DFT results

With SCAN+rVV10, we obtain for hexagonal Cu$_3$Sn (space group No. 194) (remark: doubtful: the cell isn't fully relaxed) an electronic density of states near the Fermi level (within about 0.4 eV) of 0.246 states/eV per atom. Calculations on orthorhombic ordered SrPt$_2$Ga$_{0.5}$Al$_{1.5}$ (space group No. 21) with vdW-DF-C09 yield an electronic density of states near the Fermi level (within about 0.4 eV) of 0.480 states/eV per atom. With GGA-PBEsol, we obtain for Ta at the Nb position (Ta$_{\mathrm{Nb}}$) (6-fold site) in rhombohedral Nb$_2$V$_2$C$_3$ (space group No. 160) (1 in 8) an electronic density of states near the Fermi level (within about 0.4 eV) of 0.581 states/eV per atom. With GGA-PBEsol, we obtain for Ni at the Ga position (Ni$_{\mathrm{Ga}}$) in tetragonal MnGaGe (space group No. 129) (1 in 8) an electronic density of states near the Fermi level (within about 0.4 eV) of 0.496 states/eV per atom, a degree of spin polarisation around E$_F$ of -22.63 % and a largest local spin magnetic moment μ$_{spin}$ of 2.047 μB. Calculations on Sn substituting for Al in ZrRhAl2 (space group P4/mmm) (1 in 16) with r2SCAN+SOC yield an electronic density of states near the Fermi level (within about 0.4 eV) of 0.529 states/eV per atom. With HSE, we obtain for Cr at the Nb position (Cr$_{\mathrm{Nb}}$) in cubic ZrNbMn$_4$ (space group No. 216) (1 in 4) (remark: doubtful: the cell isn't fully relaxed) an electronic density of states near the Fermi level (within about 0.4 eV) of 0.561 states/eV per atom, a degree of spin polarisation around E$_F$ of -19.66 %, a net spin magnetization integrated over the cell of 49.6 μB and a largest local spin magnetic moment μ$_{spin}$ of 3.872 μB. Calculations on orthorhombic ordered TiNiGe$_{0.5}$Si$_{0.5}$ (space group No. 26) with BEEF-vdW yield an electronic density of states near the Fermi level (within about 0.4 eV) of 0.560 states/eV per atom. Calculations on a neutral O interstitial (O$_{\mathrm{i}}$) in hexagonal Mg$_{14}$NbGa (space group No. 187) (32-atom cell) with MS2 yield an electronic density of states near the Fermi level (within about 0.4 eV) of 0.424 states/eV per atom. With GGA-PBEsol, we obtain for orthorhombic TaMn$_2$Co$_3$ (space group No. 65) an electronic density of states near the Fermi level (within about 0.4 eV) of 0.620 states/eV per atom, a degree of spin polarisation around E$_F$ of 26.56 %, a G$_{VRH}$ of 96.60 GPa, a polycrystalline Young's modulus (Hill) of 251.0 GPa, a largest local spin magnetic moment μ$_{spin}$ of 3.166 μB and a ν$_{VRH}$ of 0.299. With MS-B86bl, we obtain for a neutral Be vacancy (11-fold site) in Be4B (space group P4/nmm) (40-atom cell) an electronic density of states near the Fermi level (within about 0.4 eV) of 0.108 states/eV per atom. With HSE, we obtain for a neutral La vacancy in La2RuNi3Si4 (space group P-4m2) (30-atom cell) an electronic density of states near the Fermi level (within about 0.4 eV) of 0.323 states/eV per atom. With GGA-PBEsol, we obtain for a neutral Ag-on-Bi antisite in Sr2Ag2PBi (space group P3m1) (24-atom cell) an electronic density of states near the Fermi level (within about 0.4 eV) of 0.266 states/eV per atom. With r²SCAN, we obtain for a neutral Ga-on-N antisite (next to 1 Ga) in Ca2InGaN2 (space group P4mm) (24-atom cell) an electronic density of states near the Fermi level (within about 0.4 eV) of 0.208 states/eV per atom. With GGA-PBEsol, we obtain for neutral antisite Co on the Ni sublattice (Co$_{\mathrm{Ni}}$) (next to 8 Cu and 4 Ni) in tetragonal CoNi$_3$Cu$_4$ (space group No. 115) (32-atom cell) an electronic density of states near the Fermi level (within about 0.4 eV) of 1.061 states/eV per atom, a degree of spin polarisation around E$_F$ of -57.89 %, a net spin magnetization integrated over the cell of 12.44 μB and a largest local spin magnetic moment μ$_{spin}$ of 1.597 μB. With DFT-LDA, we obtain for TiCu2Al (space group Fm-3m) an electronic density of states near the Fermi level (within about 0.4 eV) of 0.461 states/eV per atom. Calculations on Mg8Pd2Sn3 (space group Cmmm) with GGA-PBEsol yield an electronic density of states near the Fermi level (within about 0.4 eV) of 0.328 states/eV per atom, a G$_{VRH}$ of 21.66 GPa, a polycrystalline Young's modulus (Hill) of 57.23 GPa, a ν$_{VRH}$ of 0.321, a longitudinal sound velocity v$_l$ (polycrystalline) of 4.299 km/s and a speed of sound (shear waves, polycrystal) of 2.208 km/s. With GGA-PBEsol, we obtain for monoclinic Cu$_2$ZrTe$_3$ (space group No. 12) an electronic density of states near the Fermi level (within about 0.4 eV) of 0.155 states/eV per atom. With r²SCAN, we obtain for a neutral Ba vacancy (13-fold site) in Ba2SrMg (space group P4mm) (32-atom cell) an electronic density of states near the Fermi level (within about 0.4 eV) of 1.314 states/eV per atom. With r²SCAN, we obtain for hexagonal Hf$_3$Pb (space group No. 194) an electronic density of states near the Fermi level (within about 0.4 eV) of 0.825 states/eV per atom. With HSE, we obtain for tetragonal ordered TiPtCuIn$_{0.5}$Al$_{0.5}$ (space group No. 115) an electronic density of states near the Fermi level (within about 0.4 eV) of 0.280 states/eV per atom. Calculations on Ga at the Ge position (Ga$_{\mathrm{Ge}}$) (site 1 of 4) in triclinic Ge$_4$C (space group No. 2) (1 in 24) with r2SCAN+SOC yield an electronic density of states near the Fermi level (within about 0.4 eV) of 0.095 states/eV per atom. Calculations on orthorhombic ordered Y$_2$Au$_3$Si$_{0.5}$Ge$_{0.5}$ (space group No. 42) with SOGGA yield an electronic density of states near the Fermi level (within about 0.4 eV) of 0.476 states/eV per atom. Calculations on trigonal VTiTaC$_3$ (space group No. 156) with TM yield an electronic density of states near the Fermi level (within about 0.4 eV) of 0.355 states/eV per atom. With r2SCAN+D3(BJ)+SOC, we obtain for La at the Sc position (La$_{\mathrm{Sc}}$) in rhombohedral Sc$_3$O (space group No. 167) (1 in 24) an electronic density of states near the Fermi level (within about 0.4 eV) of 1.000 states/eV per atom. With HSE12, we obtain for a neutral B-on-Si antisite in Fe6BSi2 (space group P31m) (27-atom cell) an electronic density of states near the Fermi level (within about 0.4 eV) of 0.217 states/eV per atom, a degree of spin polarisation around E$_F$ of -24.47 %, a net spin magnetization integrated over the cell of 44.35 μB and a largest local spin magnetic moment μ$_{spin}$ of 2.841 μB. With r2SCAN+rVV10, we obtain for a neutral Co self-interstitial (Co$_{\mathrm{i}}$) in hexagonal La$_6$CoZn$_2$ (space group No. 189) (27-atom cell) an electronic density of states near the Fermi level (within about 0.4 eV) of 1.039 states/eV per atom. With MS1, we obtain for Tl at the Ga position (Tl$_{\mathrm{Ga}}$) in rhombohedral ordered In$_{0.5}$Ga$_{0.5}$As (space group No. 166) (1 in 7) an electronic density of states near the Fermi level (within about 0.4 eV) of 0.489 states/eV per atom. With HSE, we obtain for Cu at the Ni position (Cu$_{\mathrm{Ni}}$) in cubic Y$_2$NiZn (space group No. 225) (12.5% Cu) an electronic density of states near the Fermi level (within about 0.4 eV) of 0.545 states/eV per atom. Calculations on a neutral Hf vacancy in Ca3Hf2ZrAs6 (space group C2/m) (36-atom cell) with r²SCAN yield an electronic density of states near the Fermi level (within about 0.4 eV) of 0.298 states/eV per atom. Calculations on Fe substituting for Mn in Zr2VMnGe2 (space group P-4m2) (1 in 4) with r²SCAN (remark: doubtful) yield an electronic density of states near the Fermi level (within about 0.4 eV) of 0.527 states/eV per atom, a degree of spin polarisation around E$_F$ of -2.06 %, a net spin magnetization integrated over the cell of 4.941 μB and a largest local spin magnetic moment μ$_{spin}$ of 3.340 μB. Calculations on monoclinic LaHfNbN$_3$ (space group No. 11) with GGA-PBEsol yield an electronic density of states near the Fermi level (within about 0.4 eV) of 0.334 states/eV per atom, a G$_{VRH}$ of 124.2 GPa, a polycrystalline Young's modulus (Hill) of 315.2 GPa, a ν$_{VRH}$ of 0.269, a longitudinal sound velocity v$_l$ (polycrystalline) of 6.373 km/s and a speed of sound (shear waves, polycrystal) of 3.585 km/s. With HSE, we obtain for neutral antisite Mn on the Sb sublattice (Mn$_{\mathrm{Sb}}$) in orthorhombic MnSnSb$_2$O$_8$ (space group No. 65) (24-atom cell) (remark: not the ground state) an electronic density of states near the Fermi level (within about 0.4 eV) of 0.027 states/eV per atom, a degree of spin polarisation around E$_F$ of 100 %, a net spin magnetization integrated over the cell of 12 μB and a largest local spin magnetic moment μ$_{spin}$ of 4.098 μB.